Calculated properties

When B7NAs6 (R3, no. 146) is calculated with RPA@r2SCAN, the enthalpy of formation is -0.1 eV atom⁻¹.
When In4SOTe4 (Imm2, no. 44) is calculated with r2SCAN+D3(BJ), the enthalpy of formation is -0.5 eV atom⁻¹.
When CdYAsSe (R3m, no. 160) is calculated with HSE06 (remark: doubtful: it includes the strain energy of another functional's geometry), the enthalpy of formation is -1.0 eV atom⁻¹.
When RhCu7 (Fm-3m) is calculated with rSCAN (remark: doubtful: it includes the strain energy of another functional's geometry), the enthalpy of formation is 0.0 eV atom⁻¹.
We ran PBEsol on Sr4Ag (Pm-3m, no. 221) and found that its enthalpy of formation is -0.1 eV atom⁻¹.
We ran r2SCAN on RuCuSn (P4/nmm, no. 129) and found that its enthalpy of formation is 0.2 eV atom⁻¹.
When KLiSe (P4/nmm, no. 129) is calculated with LDA, the enthalpy of formation is -1.3 eV atom⁻¹.
We ran SevenNet-l3i5 (machine-learned potential) on ordered PbSe0.5Te0.5 (Pmmn, no. 59) and found that its enthalpy of formation is -0.5 eV atom⁻¹.
When Ag2HgSiTe4 (I-42m, no. 121) is calculated with HSE06, the enthalpy of formation is -0.2 eV atom⁻¹.
When SrTa2S5O (Cm, no. 8) is calculated with PBEsol, the enthalpy of formation is -1.5 eV atom⁻¹.
We ran LDA on NbWSiP (Imm2) and found that its enthalpy of formation is -0.6 eV atom⁻¹.
We ran r2SCAN on Ba2CaLaSb2 (P-4m2, no. 115) and found that its enthalpy of formation is -1.0 eV atom⁻¹.
We ran OFR2 on Mg2CdO3 (Immm) and found that its enthalpy of formation is -2.2 eV atom⁻¹.
When InGeGaTe3 (I4mm, no. 107) is calculated with r2SCAN, the enthalpy of formation is -0.2 eV atom⁻¹.
When LaOsSi3 (I4mm) is calculated with HSE06, the enthalpy of formation is -0.7 eV atom⁻¹.
When scheelite LuNbO4 (I41/a) is calculated with r2SCAN, the enthalpy of formation is -3.5 eV atom⁻¹.